hexagonal Ti4InN3 [P63/mmc], P_{N} defect (site 2 of 2), x_P = 4.17% by r²SCAN (remark: doubtful: differences from other cells or methods may come from unequal k-meshes, smearings or other settings) → lattice parameter c 23.93 angstrom
tetragonal CaFeNiAs2 (100) surface [I-4m2], 4.0 Å slab by PBEsol+SOC (remark: not the ground state; doubtful: it includes the strain energy of another functional's geometry) → surface energy γ 1.07 J/m^2
monoclinic GaAl5N5P [Cm], neutral V_{Al} defect (site 2 of 5), 36-atom simulation cell by DD-r2SCANH → calculated largest energy gap near the Fermi level 1.537 eV, calculated energy separation between the highest filled and lowest empty states 0.000 eV, total spin moment m_s of the cell 1 Bohr magnetons, largest on-site spin moment 0.462 Bohr magnetons
Lu2Ir2O7 [Fd-3m] by r²SCAN → density of states within about 0.4 eV of the Fermi energy 0.437 states/eV per atom
orthorhombic In2Ga3As3Sb2 (100) surface [Imm2], 8.5 Å slab by r²SCAN → ionization energy 4.92 eV
hexagonal PtPd3 (11-20) surface [P-6m2], 8.2 Å slab by rVV10 → vacuum work function 5.24 eV
orthorhombic Ag2TeS2Se (010) surface [Cmc21], 8.4 Å slab by MS1 → EA 3.86 eV
orthorhombic ordered Cd0.5Zn0.5S [Pna21] by vdW-DF2 → calculated minimum direct band gap 1.386 eV
orthorhombic CdHg2SSe2 [Cmc21] by HSE06 → volume per atom 28.1 Å3/atom
hexagonal K6AsBi (11-20) surface [P-6m2], 14.9 Å slab by WC (remark: doubtful: it includes the strain energy of another functional's geometry) → surface energy γ 0.32 J/m^2
trigonal Hf2ZrTi3N6 [P3m1], vanadium substituting for Hf (site 2 of 2), 1 out of 8 by r²SCAN (remark: doubtful) → substitution energy 1.47 eV
cubic ordered Hf0.5Zr0.5Ir2 [F-43m] by optB88-vdW → volume per atom 17.0 Å3/atom
tetragonal AuGa2Se4 [P-42m], neutral Ga_{Au} defect, 28-site supercell, all Δμ = 0 relative to the elemental phases by PET-MAD-S 1.6 (machine-learned potential) → ΔE_f -2.17 eV
Mn2CoO6 [P-31m], sheet, 1 layer by rev-vdW-DF2+SOC (remark: doubtful: the gap is so narrow that the bands may be crossed or inverted) → calculated bandgap 0.06 eV
orthorhombic Pb5SSe2Te2 [Fmm2], Sb_{Te} defect (site 1 of 2), 1 out of 6 by LDA → calculated energy separation between the highest filled and lowest empty states 0.000 eV
monoclinic Ta6WC7 [C2/m], neutral V_{W} defect, 56-site supercell, all Δμ = 0 relative to the elemental phases by PBEsol (remark: doubtful) → ΔE_f 1.96 eV
monoclinic MgHg3Zn2S6 [Cm], neutral Hg_{Zn} defect (site 2 of 2), 36-atom simulation cell by HSE06 → calculated largest energy gap near the Fermi level 1.632 eV, calculated energy separation between the highest filled and lowest empty states 1.632 eV
PrAu2In [Fm-3m] by PBEsol → density of states within about 0.2 eV of the Fermi energy 2.470 states/eV per atom, Fermi-surface average of v_F 1.409 10⁵ m/s, spin polarization P close to the Fermi level 78.43 %, largest on-site spin moment 1.926 Bohr magnetons
tetragonal GaPSe4 [P-42c], S_{Se} defect, 1 out of 32 by HSE06+D3(BJ) → calculated largest energy gap near the Fermi level 2.388 eV, calculated energy separation between the highest filled and lowest empty states 2.388 eV
tetragonal PtPd4 (110) surface [I4/m], 8.7 Å slab by HSE06 → calculated bandgap 0.00 eV
orthorhombic Sc4GeTe3 [Cmmm], In_{Ge} defect, 1 out of 4 by r²SCAN → a-axis lattice constant 8.290 angstrom, length of lattice vector b 11.67 angstrom, lattice parameter c 4.098 angstrom, average bond length at the dopant site (6 nearest neighbors) 2.867 angstrom, relative change in volume per atom 1.177 %
tetragonal Pd2AuCu3 (110) surface [P4/mmm], 4.3 Å slab by SOGGA → vacuum work function 5.15 eV
cubic ordered Cr3Sn0.75Si0.25 [Fm-3] by PBEsol → volume per atom 12.8 Å3/atom
orthorhombic ordered Hf0.25Ti0.75O2 [Immm] by PBE0 → volume per atom 10.9 Å3/atom